Au2SrS4 (No. 88) was studied in DFT-LDA, where its m_e* equals 0.98 m₀.
Within GFN1-xTB (tight binding), SbB5P6 (No. 38) is found to have a volume per atom of 17.1 Å^3/atom.
Within DFT (PBEsol), TiHfSnBaO6 (No. 216) is found to have a directionally averaged hole effective mass (harmonic mean) of 0.819 m₀.
RuMoN2 (No. 156) (under 15 GPa) was studied in DFT (r2SCAN), where its volume strain ε_V equals -4.743 %.
TiHfCO (R3m) was studied in TPSS (remark: doubtful: it includes the strain energy of another functional's geometry), where its formation enthalpy equals -1.87 eV per atom.
Within hybrid DFT (HSE06), an isolated sheet of TiSSe (using the ZrSSe cell parameters) is found to have an electron affinity χ of 5.23 eV.
Within PET-MAD-S 1.6 (machine-learned potential), Tl3SbTe3 (R3m) is found to have a formation enthalpy of -0.30 eV per atom.
Within GW (G0W0@PBE), C (No. 227) (under uniaxial strain of +3% in the [001] direction) is found to have a computed E_gap of 5.05 eV. Experimentally, unstrained C (diamond II, Fd-3m) has a band gap of 5.47 eV.
MoWN2 (No. 164) was studied in DFT (PBE) (remark: doubtful: the cells may differ in a second way, such as a distortion that only some of them made, so their differences needn't come from the stated change), where its density of electronic states g(E) within roughly 0.4 eV on either side of the Fermi level equals 0.464 states/eV per atom and its energy per atom referenced to the Cm atomic arrangement equals 14.17 meV per atom.
Within DFT (PBE), MoW3Si8 (No. 12) is found to have a density of electronic states g(E) within roughly 0.4 eV on either side of the Fermi level of 0.134 states/eV per atom.
Within DFT (PBEsol), TaHfN2 (No. 187) is found to have a volume per atom of 10.9 Å^3/atom.
Within DFT (PBEsol), Ge5SiN8 (No. 82) (+2.4% equibiaxial strain in (001)) is found to have a lattice constant a of 6.932 Å, a c lattice constant of 6.536 Å, a crystallographic density D_x of 5.322 g/cm³, an average nearest-neighbor distance ⟨d_NN⟩ of 1.816 Å, a minimum first-shell distance around N of 1.764 Å and a maximum first-shell bond length around nitrogen of 1.882 Å.
Within DFT (PBEsol), Mn2Co5Pt (P4/mmm) (remark: doubtful) is found to have a density of electronic states g(E) within roughly 0.2 eV on either side of the Fermi level of 1.397 states/eV per atom.
Within DFT-LDA, ZrTiVN3 (P3m1) (+0.8% uniaxial strain along [1-100]) is found to have a density of electronic states g(E) within roughly 0.2 eV on either side of the Fermi level of 0.519 states/eV per atom.
Within DFT (PBEsol), an isolated sheet of ZrSe2 (uniaxially strained by -2.4% along a shortest lattice vector) is found to have a lowest zone-centre optic mode frequency (negative when imaginary) of 92.08 cm⁻¹.
Within MACE-MPA-0 (machine-learned potential), ZnCdMg2Te4 (No. 160) (remark: without LO-TO splitting) is found to have a highest Γ-point phonon frequency of 254 cm⁻¹.
K4PbO4 (P-1) (at 1 GPa) was studied in DFT (r2SCAN), where its maximum first-shell bond length around oxygen equals 2.090 Å and its volume strain ε_V equals -2.675 %.
Within DFT (PBE), half-Heusler BiPtDy (-0.75% equibiaxial strain in (001)) is found to have a crystallographic density D_x of 12.18 g/cm³, an average nearest-neighbor distance ⟨d_NN⟩ of 2.927 Å, a minimum first-shell distance around Dy of 2.927 Å, a maximum first-shell bond length around dysprosium of 2.927 Å and a lattice strain perpendicular to the (001) planes of 0.661 %.
Within DFT-LDA, Sc2CO (No. 166) (ε_biax = +1.6% in the (0001) plane, all other strains zero) is found to have a density of electronic states g(E) within roughly 0.2 eV on either side of the Fermi level of 0.071 states/eV per atom.
delafossite AgLuO2 (No. 166) was studied in DFT-LDA, where its volume per atom equals 14.8 Å^3/atom.
NbTaNa2O6 (No. 146) (+2% equibiaxial strain in (0001)) was studied in DFT (PBE), where its computed E_gap equals 2.55 eV.
Sn2AuRh (No. 164) was studied in DFT (PBE), where its density of electronic states g(E) within roughly 0.2 eV on either side of the Fermi level equals 0.470 states/eV per atom, its mean magnitude of the group velocity on the Fermi surface equals 7.795 10⁵ m/s, its polycrystalline shear modulus in the Voigt-Reuss-Hill approximation equals 33.12 GPa, its isotropic Young's modulus in the Voigt–Reuss–Hill (VRH) scheme equals 89.74 GPa, its second-order elastic constant C11 equals 132.9 GPa and its second-order elastic constant C12 equals 93.42 GPa.
Within DFT-LDA, tetragonal GeS2 (No. 122) (ε_biax = -1.5% in the (110) plane, all other strains zero) is found to have a directionally averaged hole effective mass (harmonic mean) of 0.492 m₀, an E_strain of 2.643 meV per atom and a mean in-plane stress σ_∥ (positive = tensile) of -1.347 GPa.
Zr2HfGeO8 (No. 44) was studied in DFT (PBEsol), where its m_e* equals 0.62 m₀.
Within SevenNet-l3i5 (machine-learned potential), Ge7C3 (No. 44) (remark: doubtful: it relaxed to a cell whose proportions differ from the given one's by over 8%; without LO-TO splitting) is found to have a highest Γ-point phonon frequency of 570 cm⁻¹.
Within PBE+D3(BJ), GeSe2 (No. 164) is found to have a volume per atom of 22.3 Å^3/atom.
AlInO3 (No. 161) was studied in RPBE (remark: doubtful: it includes the strain energy of another functional's geometry), where its formation enthalpy equals -2.04 eV per atom.
NiCo3Si8 (No. 12) was studied in PET-OMat-S (machine-learned potential), where its volume per atom equals 12.8 Å^3/atom.
Within DFT (PBEsol), an isolated sheet of ScSbSeTe2 (ε_biax = -2.4% in plane) (remark: doubtful) is found to have an electron affinity χ of 4.68 eV.
Within revTPSS, GeSe (No. 186) (remark: doubtful: it includes the strain energy of another functional's geometry) is found to have an energy difference ΔE vs. the rock salt (B1) structure of 160.2 meV per atom.
Within DFT (PBE), hcp Al (No. 194) (+1% equibiaxial strain in (0001)) is found to have a computed E_gap of 0.00 eV. Experimentally, unstrained Al (Fm-3m) has a band gap of 0 eV (a metal, no gap).
Ge2As2Te5 (P-3m1) (-3% biaxial strain in the (0001) plane, other dimensions held) was studied in rev-vdW-DF2, where its average nearest-neighbor distance ⟨d_NN⟩ equals 2.869 Å, its minimum first-shell distance around As equals 2.823 Å and its maximum first-shell bond length around arsenic equals 2.980 Å.